Calculated properties

## beta-silicon nitride, P_Si-C_N pair, in its lowest form at each charge
DD-r²SCAN results
remark: not checked against measurements
relaxation volume (charge 0): 0.0 Å³
slope of the formation energy with tensile biaxial strain in the (001) plane (charge 0): 12 meV/%
slope of the formation energy with tensile strain under uniaxial stress along [100] (charge 0, minimum over orientations): -23 meV/%
slope of the formation energy with tensile strain under uniaxial stress along [100] (charge 0, maximum over orientations): 50 meV/%

## gas-phase reaction SiF4(SMe2) → SiF4 + Me2S
PBE0-D3(BJ) results
remark: a ligand is only loosely held
Si-S distance to the leaving ligand in the reactant: 3.284 Å
total Wiberg-Mayer bond order to the leaving ligand: 0.08
Bader charge on the leaving ligand in the reactant: 0.05 e
electronic dissociation energy to unrelaxed fragments: 25 kJ/mol

## 5-coordinated surface site of GaF₃ (01-12), reaction Ga* + F* + Al(CH3)3(g) → Ga(CH3)* + AlF(CH3)2(g) at a top Ga atom (originally bonded to 5 F), 2.01 nm² cell
rev-vdW-DF2//r²SCAN+rVV10 results
remark: not checked against measurements; a state may be metastable
reaction energy of the ligand's uptake: -0.71 eV

## reaction Rh(CH2CHCHCH2)Cp(g) + 47/2 H2O2(g) → Rh(s) + 9 CO2(g) + 29 H2O(g)
ωB97M(2) with measured sublimation enthalpies results
remark: the same calculation in ωB97M-V missed its lab check
reaction enthalpy at 298 K: -78.86 eV

## S_Al substitution at the Σ5 (310)[001] STGB in Cu3Au-type Al₃Sc, 0.95 solute atoms per nm²
PBEsol + Landauer transport results
remark: the same calculation in r2SCAN missed its lab check on pure metals' clean boundaries; may not be converged
specific resistance added to the clean boundary's: 0.31 fΩ m²
specific resistance: 2.07 fΩ m²
mean electron reflection probability: 54.6 %
Landauer conductance per area: 0.2640 ×10¹⁵ S/m²

## amorphous InGaO_x (In/Ga = 2/1), Ga atom (neighbours O at 1.84, 1.85 and 1.87 Å; nearest metal Ga at 3.07 Å; 1.89 Å from the defect) with the most spin in its sphere at an O vacancy (charge +1; the missing O was bonded to 2 In and 2 Ga; nearest metals Ga at 1.8 Å, Ga at 1.9 Å, In at 2.6 Å, In at 2.9 Å and Ga at 3.4 Å)
LAK on r²SCAN geometries results
remark: a learned potential made the glass; this form is never the stable one in HSE06
net s spin on the atom (in its PAW sphere): 0.084 electrons
net p spin on the atom (in its PAW sphere): 0.097 electrons
net d spin on the atom (in its PAW sphere): 0.009 electrons

## the aqueous conversion of [Zn(C3H2O4)(H2O)4] (octahedral, singlet, ligand bound by 2 carboxyl O) to [Zn(C3H2O4)(H2O)5] (octahedral, singlet, ligand bound by 1 carboxyl O), balanced by liquid water; ligand, in any protonation state: malonate
r²SCAN-D4/SMD//B3LYP-D4 with no outer waters results
remark: not checked against measurements
standard Gibbs energy change at 25 °C: 21.6 kJ/mol

## Ni-substituting S at the [001] symmetric tilt Σ5 (210) grain boundary in CsCl-type NiAl, one solute atom per 0.73 nm²
r2SCAN results
remark: not checked against measurements
segregation energy from a substitutional site in bulk NiAl (negative if bound) (most stable site): -1.49 eV

## wurtzite GaN (P63mc), Sc migration by the vacancy mechanism, path: the lowest for long-range travel within one plane, on Ga's site, paired with a vacancy of Ga, charge -3
PBEsol results
remark: not checked against measurements
migration barrier: 2.10 eV

## elementary step NH(ads) + O(ads) → OH(ads) + N(ads) on W(110)
rev-vdW-DF2 results
N-H distance in the transition state (breaking bond): 1.38 Å
H-O distance in the transition state (forming bond): 1.21 Å
magnitude of the transition state's imaginary frequency (rigid slab): 1507 cm-1
net Bader charge on the adsorbate in the transition state: -1.96 e
zero-point correction to the forward barrier: -0.12 eV

## H-terminated Ge(100)-(2×1) (one H per dimer atom), band of the Ge-H stretch of GeH bonded to three Ge (4 modes per cell) at the reacting site before the step Ge-H* + Hf(NMe2)4 → Ge-Hf(NMe2)3* + HNMe2, 1.3 nm² cell
r²SCAN+rVV10 results
mean length of the stretching bonds: 1.541 Å
Cartesian force constant between the bond's two atoms (along the bond): 15.0 eV/Å²

## F-43m InAs with [Be_In] = 1.1×10²¹ cm⁻³ (6.25% of In sites), periodic array of neutral dopants, at the undoped r2SCAN+rVV10 lattice, no spin-orbit coupling
LAK on r²SCAN geometries results
remark: the same calculation in HSE06 missed its lab check
rise of the absorption edge: 0.555 eV
optical effective mass of the holes: 0.534 m_e
unscreened plasma energy: 1.69 eV

## free-standing TiO₂(100) thin film (rutile, P42/mnm, 5 cation layers), bare
r²SCAN+rVV10 results
remark: not checked against measurements
surface energy (mean of both faces): 1.19 J/m2
magnitude of the difference between its faces' vacuum levels: 0.00 eV

## oxygen interstitial (O_i) in a-In-Ga-Zn-O with In:Ga:Zn = 1:1:2, at a site where it rests at charge 0 as a peroxide ion, with O bonded to Ga at 2.13 Å, Zn at 2.16 Å, In at 2.22 Å, and O bonded to Ga at 1.91 Å, Zn at 2.10 Å, Zn at 2.11 Å
DD-PBE0 results
remark: a learned potential made the glass; not checked against measurements, and a related check on crystals missed; a single hole may be bound too weakly; one site in one model; includes a lasting rearrangement of the glass
transition level below conduction band (-1/-2): 1.61 eV
transition level above valence band (-1/-2): 1.77 eV

## wurtzite Al0.75Sc0.25N with Ga on 50% of the cation sites, stress-free, one quasi-random Ga24Sc12Al12N48 cell
LDA results
lattice constant a: 3.223 Å
lattice constant c: 5.094 Å

## the reaction AlHI* → AlI* + H* on Al/Rh-terminated RhAl(110)
harmonic transition-state theory on r²SCAN+rVV10//rev-vdW-DF2 results
remark: the same calculation in rev-vdW-DF2 missed its lab check on barriers
log10 of the backward rate constant in s⁻¹ (300 °C, per site at unit coverages): 12.1

## gaseous (cyclopentadienyl)tris(dimethylamido)zirconium (ZrCp(NMe2)3), Zr atom (bonded to 3 N and 5 C), isolated molecule
PBEsol ΔSCF on r²SCAN+rVV10 geometries results
remark: its lab check passed, but lacked some of these elements; its calibration, in a metal, may not carry over; less sure for a transition metal in a compound
core-level Zr 3d5/2 binding energy (from the vacuum level, calibrated to one measured line): 185.19 eV

## interstitial O near the interface of SiO2 on Si(001) under 1.5% biaxial compression, 8.1 Å into the Si from interface 1, bonded to 2 Si at charge 0
r2SCAN results
remark: one site in one model; shallow levels aren't counted
stable charge across the gap of Si: 0.00 e

## Al₇BN₈ (#8), C_N, an ordered alloy, on the 2a site with 1 B + 3 Al neighbours at a mean 1.83 Å, with the pure elements as reservoirs
rev-vdW-DF2 with HSE06 band edges results
remark: not checked against measurements
formation energy with Fermi level in mid gap: 3.81 eV
most stable charge with Fermi level in mid gap: -1 e

## lead zirconate (PbZrO₃) (#55), Mg_Zr, with the pure elements as reservoirs
rev-vdW-DF2 with HSE06 band edges results
remark: not checked against measurements
formation energy with Fermi level in mid gap: 3.42 eV
most stable charge with Fermi level in mid gap: -2 e

## AlN(0001) with 0.75 ML NH₂ and 0.25 ML NH₃ on the top-layer Al atoms, band of the rock of NH2 bonded to Al (the 3rd highest in wavenumber of 3 such; 2 modes per cell), 1.0 nm² cell
rev-vdW-DF2 results
remark: the slab has an unscreened polarization field
harmonic wavenumber (intensity-weighted mean): 717 cm-1

## surface-fluorinated monoclinic HfO₂(-111) (F coverage: 18.3 atoms/nm²), ligand transfer F* + AlCl(CH3)2 → Cl* + AlF(CH3)2, which hands Cl to a top Hf atom (originally bonded to 5 F and 3 O), 1.31 nm² cell
r²SCAN+rVV10 results
remark: the ligand ends on another atom; the starting site has a lower form; the surface is metastable, as it has a lower form
zero-point correction to the reaction energy (from the separated reactants to the separated products): -0.01 eV

## the gas-phase reaction Ru(Me-amd)2 → Ru(Me-amd) + Me-amd, Me-amd: N,N'-dimethylacetamidinato
ωB97M(2)//PBE0-D3(BJ) results
remark: not checked against measurements; a ground state's spin is unsure
bond dissociation enthalpy at 298 K: 461.7 kJ/mol

## O-covered TiN(111) (1 ML O in the sites the next N layer would occupy), 1/3 of the O carrying H, reaction O-H* + MoO2Cl2 → O-MoOCl2(OH)*, 0.93 nm² cell
optB88-vdW//r²SCAN+rVV10 results
remark: r2SCAN+rVV10 missed its lab check on barriers
transition-state energy (relative to the separated reactants): -1.06 eV

## amorphous In-Zn oxide (In:Zn = 5:1), H atom (neighbours Zn at 1.76 Å (which has 3 O), In at 1.84 Å (5 O); nearest O at 2.75 and 2.75 Å; H at 2.28 Å) at an O vacancy holding two H (charge 0; as two H on metals; the missing O was bonded to 4 In and 1 Zn; nearest metals Zn at 1.7 Å, In at 2.4 Å, In at 2.6 Å, In at 2.7 Å and In at 2.7 Å)
LAK on r²SCAN geometries results
remark: such values missed their lab check, which had only other elements; a learned potential made the glass
quadrupole coupling C_Q of ²H: 0.053 MHz
field-gradient asymmetry η: 0.48

## tantalum nitride (TaN) (#187), freestanding 1.27-nm-thick (10-10)-oriented thin film, 10 atomic layers, unlike faces with the top one Ta-terminated, 300 K, current along [1-210]
PBEsol + non-self-consistent spin-orbit coupling on rescaled r²SCAN geometries results
remark: not checked against measurements; a slightly lower magnetic state may exist
ballistic conductance per width (Fermi level shifted by -0.2 eV): 9.71 G₀/nm
ballistic conductance per width (Fermi level shifted by -0.1 eV): 9.53 G₀/nm
ballistic conductance per width (Fermi level shifted by +0.1 eV): 7.31 G₀/nm
ballistic conductance per width (Fermi level shifted by +0.2 eV): 6.85 G₀/nm

## methyl-functionalized amorphous SiO₂ (model of SiOCH) with 2.8 Si-CH₃/nm² and 1.4 OH/nm², RuO4 adsorbed on a full inhibitor layer of HCOOH (bound by HCOOH + OH* → CHO2* + H2O; 1.4 per nm²), 1.45 nm² cell, gas at 10 Pa
transition-state theory on r²SCAN+rVV10 results
remark: not checked against measurements; one patch of a glass that a learned potential made; the slab may have a lower form; with estimated vibrations
log10 of the equilibrium fractional coverage by the intact molecule, ignoring reactions (250 °C): -6.9

## neutral Na atom interacting with a neutral Cd atom in vacuum, lowest electronic state found, head-on collision, by centre-of-mass energy
scalar-relativistic ωB97M-V results
remark: not checked against measurements
distance of closest approach (at 1000 eV): 0.506 Å
distance of closest approach (at 3000 eV): 0.3354 Å

## IGZO (InGaZnO₄) (#10), Fᵢ, Ga and Zn ordered in rows, charge 0, spin 1/2, about Cs symmetry, nucleus: Ga with 5 O at 1.94 to 2.11 Å and 1 F at 2.03 Å, 4.26 Å from the atom with the most spin
PBEsol on HSE06 geometries results
remark: the isotropic part lacks core polarization
isotropic ⁶⁹Ga hyperfine coupling a: -7.61 MHz
axial ⁶⁹Ga hyperfine coupling b (A∥ = a + 2b): 0.61 MHz

## step SiI₃N(C(CH₃)(NCH(CH₃)₂))(CH(CH₃)₂)(ad) → MeC(NiPr)2(ad) + SiI₃(ad) at the Ni-terminated (100) face of δ-phase Ni₂Si (axis convention b < a < c), iPr-amd: N,N'-diisopropylacetamidinate
rev-vdW-DF2 results
remark: not checked against measurements; a lower, chelated state may have been missed
reaction energy (each species adsorbed separately): -2.00 eV

## amorphous indium gallium zinc oxide with an atomic ratio of In:Ga:Zn = 4:2:3, O atom (bonded to 3 In and 1 Zn; 3.37 Å from the defect) at an O vacancy holding one H (charge +1; as H on metal; the missing O was bonded to 1 In, 1 Ga and 2 Zn; nearest metals Ga at 1.7 Å, Zn at 2.1 Å, In at 2.5 Å, Zn at 2.8 Å and Zn at 3.5 Å)
r2SCAN results
remark: such values missed their lab check; a learned potential made the glass
quadrupole coupling C_Q of ¹⁷O: 2.37 MHz
field-gradient asymmetry η: 0.73

## gaseous TaCl4
ωB97M-V//PBE0-D3(BJ) results
ground-state spin multiplicity: 2